{"formula": "pristine Al(111)", "case": "ordered monolayer of the amine C4H11N (R-NH2 → RNH2*, R = butyl), 3.63 × 10¹⁴ molecules/cm², 1 per cell", "xc": "rev-vdW-DF2", "remark": "not checked against measurements", "work function of the unfunctionalized surface [eV]": 4.25}